Relaxed structures from a DFT study of C on Ge's site next to In on Ge's site in Ge (Fd-3m); at the measured lattice

They can include metastable forms, forms that only their symmetry keeps from distorting, and reference structures, such as a clean host or a free molecule. Many lattices were held, and may come from another functional. Learned potentials proposed many of the starting structures, and made any amorphous part.

A supercell with the defect (1 C, 62 Ge and 1 In atoms, charge -1), relaxed in r2SCAN:
64
Lattice="-11.3141 0.0001 0 -0.0001 11.3155 0 0 0 -11.3156" pbc="T T T"
Ge -1.95 9.366 -10.854
In -10.817 0.497 -10.818
Ge -4.964 0.7 -10.61
Ge -7.789 3.526 -10.621
Ge -2.146 3.545 -10.579
Ge -10.614 6.35 -10.61
Ge -4.924 6.391 -10.625
Ge -7.77 9.169 -10.579
Ge -0.683 7.862 -9.276
Ge -3.453 10.632 -9.276
Ge -6.372 2.119 -9.191
Ge -0.739 2.124 -9.205
Ge -9.195 4.943 -9.191
Ge -3.547 4.975 -9.201
Ge -6.339 7.768 -9.2
Ge -9.19 10.576 -9.205
Ge -7.788 0.689 -7.783
Ge -2.129 0.737 -7.776
Ge -10.625 3.526 -7.783
Ge -4.947 3.535 -7.779
Ge -7.779 6.368 -7.779
Ge -2.105 6.404 -7.822
Ge -10.577 9.186 -7.776
Ge -4.911 9.21 -7.822
Ge -9.194 2.12 -6.368
Ge -3.545 2.11 -6.35
Ge -6.372 4.943 -6.37
Ge -0.7 4.969 -6.352
Ge -9.204 7.77 -6.35
Ge -3.534 7.781 -6.386
Ge -6.345 10.615 -6.352
Ge -0.703 10.612 -6.385
Ge -4.955 6.36 -4.962
Ge -2.126 9.189 -4.969
Ge -10.61 0.704 -4.948
Ge -4.921 0.707 -4.918
Ge -7.779 3.535 -4.941
Ge -2.12 3.499 -4.92
Ge -10.607 6.394 -4.918
Ge -7.815 9.195 -4.92
Ge -6.35 2.111 -3.537
Ge -0.707 2.054 -3.468
Ge -3.545 4.935 -3.539
Ge -9.204 4.965 -3.537
Ge -6.38 7.77 -3.539
Ge -0.727 7.817 -3.502
Ge -9.26 10.608 -3.468
Ge -3.498 10.588 -3.502
Ge -7.777 0.729 -2.133
Ge -10.585 3.537 -2.133
Ge -4.916 3.494 -2.109
Ge -7.821 6.398 -2.109
Ge -2.134 6.351 -2.13
Ge -4.964 9.181 -2.13
Ge -1.968 0.464 -1.962
Ge -10.85 9.347 -1.962
C -0.808 10.508 -0.835
Ge -3.464 2.042 -0.688
Ge -9.193 2.122 -0.734
Ge -0.716 4.931 -0.713
Ge -6.357 4.958 -0.704
Ge -3.494 7.821 -0.724
Ge -9.272 7.851 -0.688
Ge -6.383 10.599 -0.713

A supercell with the defect (1 C, 62 Ge and 1 In atoms, charge -1), relaxed in HSE06:
64
Lattice="-11.3141 0.0001 0 -0.0001 11.3155 0 0 0 -11.3156" pbc="T T T"
Ge -1.947 9.368 -10.857
In -10.826 0.489 -10.821
Ge -4.958 0.704 -10.608
Ge -7.788 3.526 -10.619
Ge -2.141 3.543 -10.582
Ge -10.61 6.357 -10.608
Ge -4.928 6.387 -10.624
Ge -7.771 9.174 -10.581
Ge -0.686 7.864 -9.276
Ge -3.451 10.629 -9.276
Ge -6.368 2.122 -9.192
Ge -0.738 2.121 -9.205
Ge -9.192 4.946 -9.192
Ge -3.546 4.971 -9.203
Ge -6.343 7.769 -9.203
Ge -9.193 10.578 -9.205
Ge -7.788 0.691 -7.786
Ge -2.128 0.733 -7.775
Ge -10.623 3.527 -7.786
Ge -4.947 3.536 -7.777
Ge -7.778 6.368 -7.777
Ge -2.109 6.403 -7.824
Ge -10.581 9.187 -7.775
Ge -4.912 9.206 -7.823
Ge -9.193 2.122 -6.37
Ge -3.545 2.11 -6.352
Ge -6.368 4.947 -6.367
Ge -0.703 4.966 -6.357
Ge -9.204 7.77 -6.352
Ge -3.535 7.78 -6.385
Ge -6.349 10.612 -6.357
Ge -0.704 10.612 -6.38
Ge -4.953 6.361 -4.956
Ge -2.127 9.188 -4.966
Ge -10.608 0.706 -4.947
Ge -4.925 0.705 -4.921
Ge -7.779 3.535 -4.944
Ge -2.12 3.497 -4.918
Ge -10.609 6.39 -4.921
Ge -7.818 9.195 -4.918
Ge -6.353 2.11 -3.539
Ge -0.707 2.052 -3.465
Ge -3.54 4.937 -3.537
Ge -9.205 4.962 -3.54
Ge -6.378 7.775 -3.537
Ge -0.725 7.817 -3.503
Ge -9.262 10.608 -3.465
Ge -3.498 10.591 -3.503
Ge -7.778 0.728 -2.129
Ge -10.586 3.536 -2.129
Ge -4.916 3.491 -2.113
Ge -7.823 6.398 -2.113
Ge -2.131 6.354 -2.126
Ge -4.961 9.184 -2.126
Ge -1.965 0.458 -1.96
Ge -10.856 9.35 -1.959
C -0.812 10.503 -0.837
Ge -3.459 2.043 -0.694
Ge -9.195 2.119 -0.728
Ge -0.711 4.936 -0.71
Ge -6.358 4.956 -0.709
Ge -3.494 7.821 -0.72
Ge -9.272 7.855 -0.694
Ge -6.379 10.604 -0.71

A supercell with the defect (1 C, 62 Ge and 1 In atoms, charge -1), relaxed in PBEsol:
64
Lattice="-11.3141 0.0001 0 -0.0001 11.3155 0 0 0 -11.3156" pbc="T T T"
Ge -1.943 9.373 -10.859
In -10.832 0.481 -10.824
Ge -4.96 0.703 -10.61
Ge -7.788 3.526 -10.616
Ge -2.141 3.542 -10.579
Ge -10.611 6.355 -10.61
Ge -4.93 6.385 -10.628
Ge -7.772 9.174 -10.579
Ge -0.683 7.869 -9.28
Ge -3.446 10.633 -9.28
Ge -6.366 2.122 -9.19
Ge -0.73 2.119 -9.21
Ge -9.192 4.948 -9.19
Ge -3.546 4.973 -9.204
Ge -6.341 7.769 -9.204
Ge -9.196 10.585 -9.209
Ge -7.789 0.693 -7.786
Ge -2.125 0.735 -7.776
Ge -10.621 3.526 -7.786
Ge -4.944 3.537 -7.776
Ge -7.778 6.371 -7.776
Ge -2.106 6.406 -7.827
Ge -10.579 9.19 -7.776
Ge -4.909 9.209 -7.827
Ge -9.192 2.122 -6.367
Ge -3.544 2.109 -6.351
Ge -6.368 4.947 -6.368
Ge -0.704 4.966 -6.358
Ge -9.205 7.771 -6.351
Ge -3.534 7.781 -6.387
Ge -6.348 10.612 -6.358
Ge -0.703 10.613 -6.381
Ge -4.953 6.362 -4.958
Ge -2.127 9.188 -4.968
Ge -10.609 0.705 -4.945
Ge -4.926 0.707 -4.921
Ge -7.778 3.536 -4.941
Ge -2.121 3.497 -4.917
Ge -10.608 6.389 -4.921
Ge -7.818 9.194 -4.917
Ge -6.355 2.108 -3.536
Ge -0.711 2.052 -3.462
Ge -3.541 4.937 -3.536
Ge -9.207 4.959 -3.536
Ge -6.377 7.774 -3.536
Ge -0.725 7.816 -3.504
Ge -9.263 10.605 -3.462
Ge -3.499 10.59 -3.504
Ge -7.782 0.728 -2.125
Ge -10.586 3.532 -2.125
Ge -4.915 3.488 -2.113
Ge -7.826 6.4 -2.113
Ge -2.132 6.354 -2.125
Ge -4.961 9.184 -2.125
Ge -1.968 0.456 -1.96
Ge -10.858 9.347 -1.961
C -0.81 10.505 -0.843
Ge -3.457 2.041 -0.692
Ge -9.199 2.115 -0.717
Ge -0.712 4.934 -0.71
Ge -6.361 4.954 -0.711
Ge -3.492 7.823 -0.717
Ge -9.274 7.858 -0.692
Ge -6.381 10.603 -0.71

A supercell with the defect (1 C, 62 Ge and 1 In atoms, charge -1), relaxed in RPBE:
64
Lattice="-11.3141 0.0001 0 -0.0001 11.3155 0 0 0 -11.3156" pbc="T T T"
Ge -1.948 9.368 -10.857
In -10.834 0.48 -10.827
Ge -4.959 0.704 -10.609
Ge -7.786 3.529 -10.615
Ge -2.14 3.542 -10.58
Ge -10.61 6.356 -10.609
Ge -4.931 6.384 -10.629
Ge -7.772 9.175 -10.58
Ge -0.686 7.869 -9.279
Ge -3.446 10.629 -9.279
Ge -6.365 2.123 -9.189
Ge -0.727 2.121 -9.207
Ge -9.191 4.949 -9.189
Ge -3.546 4.973 -9.203
Ge -6.342 7.769 -9.203
Ge -9.194 10.588 -9.207
Ge -7.787 0.694 -7.784
Ge -2.124 0.736 -7.776
Ge -10.62 3.528 -7.784
Ge -4.943 3.538 -7.775
Ge -7.777 6.372 -7.775
Ge -2.105 6.406 -7.828
Ge -10.579 9.191 -7.776
Ge -4.908 9.211 -7.828
Ge -9.192 2.123 -6.365
Ge -3.544 2.11 -6.351
Ge -6.368 4.947 -6.367
Ge -0.706 4.966 -6.358
Ge -9.204 7.771 -6.351
Ge -3.535 7.78 -6.387
Ge -6.349 10.609 -6.358
Ge -0.702 10.613 -6.381
Ge -4.952 6.363 -4.957
Ge -2.127 9.188 -4.969
Ge -10.608 0.706 -4.944
Ge -4.928 0.705 -4.923
Ge -7.777 3.537 -4.94
Ge -2.119 3.497 -4.917
Ge -10.609 6.387 -4.923
Ge -7.818 9.197 -4.917
Ge -6.355 2.108 -3.536
Ge -0.712 2.051 -3.46
Ge -3.542 4.937 -3.536
Ge -9.206 4.959 -3.536
Ge -6.378 7.773 -3.536
Ge -0.724 7.813 -3.507
Ge -9.263 10.603 -3.46
Ge -3.502 10.592 -3.507
Ge -7.782 0.728 -2.124
Ge -10.586 3.532 -2.124
Ge -4.915 3.488 -2.112
Ge -7.827 6.4 -2.112
Ge -2.131 6.354 -2.126
Ge -4.961 9.184 -2.125
Ge -1.971 0.458 -1.965
Ge -10.856 9.344 -1.965
C -0.816 10.5 -0.846
Ge -3.456 2.041 -0.695
Ge -9.197 2.117 -0.714
Ge -0.712 4.935 -0.71
Ge -6.361 4.954 -0.713
Ge -3.495 7.82 -0.715
Ge -9.273 7.859 -0.695
Ge -6.38 10.603 -0.71
